Simulation summary

H-passivated Si(110), reaction GaCl3(g) + H* → GaCl2* + HCl(g) (exchange with a surface group; the two bonds swap partners) at a surface Si atom, in-plane supercell area 1.25 nm² by rev-vdW-DF2//r²SCAN+rVV10 (remark: not checked against measurements; a higher saddle may lie on the way; other bonds change too) → Ea (relative to the adsorbed state) 1.36 eV, transition-state energy relative to the separated reactants 0.82 eV, activation energy of the reverse reaction starting from the adsorbed products 0.83 eV, overall barrier height, largest energy difference between any state and a later, higher one, counting desorption 1.36 eV
hydroxylated (101) surface of α-cristobalite SiO2, 4.9 OH nm⁻², all single silanols, reaction O-SiMe3* + Sn(NMe2)4 → O-Sn(NMe2)3* + SiMe3(NMe2) (inhibitor's displacement; following O-H* + SiMe3(NMe2) → O-SiMe3* + HNMe2; the grafted Si is bonded to one O of the surface), in-plane supercell area 1.63 nm² by HSE06-D3(BJ)//r²SCAN+rVV10 (remark: not checked against measurements; a lower path may exist) → Ea (relative to the adsorbed state) 2.51 eV, transition-state energy relative to the separated reactants 1.16 eV, activation energy of the reverse reaction starting from the adsorbed products 1.19 eV
β-Si3N4(0001) with a mixed termination of 6.0 OH nm⁻² and 6.0 NH nm⁻², etch step (*N)2(*NH)SiF + HF(g) → (*N)2SiF2···*NH2 (HF adding across the Si-N back bond (to *NH), with a neighbouring group of the surface as the proton's relay), A_cell = 1.50 nm² by HSE06-D3(BJ)//r²SCAN+rVV10 with a ωB97M-V cluster correction (remark: r2SCAN+rVV10 missed its lab check on barriers; the surface is metastable, as it has a lower form) → forward barrier from the adsorbed state 1.31 eV, transition-state energy relative to the separated reactants 0.81 eV, reverse barrier 0.51 eV
clean molybdenum (110) surface, reaction C7H5O* + H2 → benzaldehyde + H* at a full inhibitor layer of benzaldehyde (bound by benzaldehyde → C7H5O* + ½ H2; 2.0 per nm²), in-plane cell area 1.54 nm² by r²SCAN+rVV10 (remark: this method missed its lab check on layers' densities and losses; a barrierless path may exist; the saddle covers only part of the step; the saddle may be that of another motion; the top comes before the co-reactant splits) → activation energy Ea referenced to the adsorbed state 0.26 eV, transition-state energy relative to the separated reactants -0.08 eV, max ΔE‡ from a minimum on the path 0.90 eV
bare TiN(100), reaction Hacac → acac* + H* (by O-H scission, with the H going to the surface's N; Hacac = acetylacetone (enol)), 1.16 nm² cell by r²SCAN+rVV10 (remark: this method missed its lab check on barriers; a structure isn't fully relaxed) → activation energy Ea referenced to the adsorbed state 0.93 eV, transition-state energy relative to the separated reactants -1.26 eV
clean (2×2)-reconstructed AlN(000-1) with aluminum adatoms, reaction H2(g) → H* + H* (dissociative adsorption; H goes to the Al adatom and H to the N rest atom) at an adatom and the nearest rest atom (bare Al and bare N), in-plane supercell area 1.00 nm² by r²SCAN+rVV10 (remark: this method missed its lab check on barriers) → Ea (relative to the adsorbed state) 0.39 eV, transition-state energy relative to the separated reactants 0.19 eV, reverse barrier 2.76 eV
H-terminated Si(001)-(2×1), reaction Si3H8(g) + H* → SiH3* + Si2H6(g) (exchange with a surface group; the molecule's Si atom gives one of its own H atoms to the leaving group, and takes the surface's) at a surface Ge atom next to Ge, in-plane supercell area 2.36 nm² by RPBE//r²SCAN+rVV10 (remark: not checked against measurements) → Ea (relative to the adsorbed state) 1.57 eV, transition-state energy relative to the separated reactants 2.02 eV, activation energy of the reverse reaction starting from the adsorbed products 1.97 eV, overall barrier height, largest energy difference between any state and a later, higher one, counting desorption 2.02 eV
amorphous HfO2 with 6.7 OH per nm², reaction OH* + Hacac → acac* + H2O (Hacac = acetylacetone (enol)), 1.19 nm² cell by optB88-vdW//r²SCAN+rVV10 (remark: r2SCAN+rVV10 missed its lab check on barriers; one patch of a glass that a learned potential made) → activation energy Ea referenced to the adsorbed state 0.42 eV, transition-state energy relative to the separated reactants -1.03 eV
bare W(110), reaction OctSH → C8H17S* + H* (by S-H scission; OctSH = 1-octanethiol), 1.48 nm² cell by rev-vdW-DF2//r²SCAN+rVV10 (remark: r2SCAN+rVV10 missed its lab check on barriers; crowded by its periodic images) → activation energy Ea referenced to the adsorbed state 0.24 eV, transition-state energy relative to the separated reactants -2.02 eV
bare a-Al2O3 slab, ligand transfer O* + SiF4 → O-SiF3* + F*, which hands F to a top Al atom (originally bonded to 3 O), 1.11 nm² slab cell by HSE06-D3(BJ)//r²SCAN+rVV10 (remark: not checked against measurements; one patch of a glass that a learned potential made; the saddle may be that of another motion) → activation energy Ea, referenced to the adsorbed state 0.00 eV, transition-state energy relative to the separated reactants -2.08 eV, reverse barrier 0.05 eV, highest overall barrier between any state and a later state on the energy profile 0.00 eV
amorphous Ta2O5 surface bearing 4.7 OH groups per nm², reaction O-H* + Ru(PhEt)(Et-chd) → O-Ru(PhEt)(Et-chd·H)* (Ru(PhEt)(Et-chd) = (1-ethyl-1,4-cyclohexadiene)(ethylbenzene)ruthenium), in-plane cell area 1.27 nm² by ωB97M-V//r²SCAN+rVV10 (remark: r2SCAN+rVV10 missed its lab check on barriers; a lower path may exist; a structure isn't fully relaxed; one patch of a glass that a learned potential made; the slab has a lower form) → activation energy Ea referenced to the adsorbed state 0.60 eV, transition-state energy relative to the separated reactants -1.01 eV
amorphous TiO2 surface bearing 4.1 OH groups per nm², reaction Ru(C6H6)(chd) → Ru(C6H6)* + chd (Ru(C6H6)(chd) = (benzene)(1,3-cyclohexadiene)ruthenium), in-plane cell area 1.46 nm² by r²SCAN+rVV10 (remark: this method missed its lab check on barriers; a higher saddle may lie on the way; a lower path may exist; its electronic state is in doubt; one patch of a glass that a learned potential made) → activation energy Ea referenced to the adsorbed state 1.14 eV, transition-state energy relative to the separated reactants 0.02 eV
Ge(111), with one H on each top Ge atom, etch step (*Ge)3GeF + H2O(g) → (*Ge)2GeF(OH) + *GeH (H2O breaking the Ge-Ge back bond), 1.25 nm² cell by rev-vdW-DF2//r²SCAN+rVV10 (remark: r2SCAN+rVV10 missed its lab check on barriers) → forward barrier from the adsorbed state 1.91 eV, transition-state energy relative to the separated reactants 1.62 eV, reverse barrier 1.03 eV
model native oxide of Cu: Cu2O(100), bridging OH coverage 5.6 per nm², reaction Hf(NEtMe)4 → Hf(NEtMe)3* + NEtMe* (with further changes of bonds; Hf(NEtMe)4 = tetrakis(ethylmethylamido)hafnium), in-plane cell area 1.43 nm² by HSE06-D3(BJ)//r²SCAN+rVV10 (remark: r2SCAN+rVV10 missed its lab check on barriers; a higher saddle may lie on the way; an unconfirmed saddle) → activation energy Ea referenced to the adsorbed state 0.57 eV, transition-state energy relative to the separated reactants -1.04 eV
GaAs(110) surface terminated by one OH per top-layer Ga and one H per top-layer As, reaction O-H* + SiMe3(NMe2) → O-SiMe3* + HNMe2 (first ligand exchange), in-plane supercell area 1.35 nm² by RPBE//r²SCAN+rVV10 (remark: r2SCAN+rVV10 missed its lab check on barriers) → Ea (relative to the adsorbed state) 1.04 eV, transition-state energy relative to the separated reactants 1.26 eV, activation energy of the reverse reaction starting from the adsorbed products 1.58 eV, overall barrier height, largest energy difference between any state and a later, higher one, counting desorption 1.26 eV
clean (111) surface of palladium, etch step CH3F(g) → CH3 (on 1 Pd) + F (on 3 Pd) (CH3F breaking its C-F bond), 1.05 nm² slab cell by r²SCAN+rVV10 (remark: not checked against measurements; r2SCAN+rVV10's magnetism here may be an artefact) → activation energy Ea, referenced to the adsorbed state 1.60 eV, transition-state energy relative to the separated reactants 1.25 eV, reverse barrier 1.57 eV, highest overall barrier between any state and a later state on the energy profile 1.60 eV